We ran HSE06@PBE on In4Al2P3As3 [Pmm2] (-3% biaxial strain in the (001) plane, other dimensions held) and found that its theoretical direct gap Eg,dir is 1.701 eV. When ScAl3C3 [P-6m2] is calculated with PET-OMat-S (machine-learned potential), the heat of formation is 0.20 eV/atom. We ran DFT-PBE on MgCuO2 [Pm] and found that its d_min(Cu–any atom) is 1.941 Å. We ran MACE-MPA-0 (machine-learned potential) on RbAu5 [P6/mmm] (remark: without LO-TO splitting) and found that its highest optical phonon frequency at Γ is 154 cm⁻¹.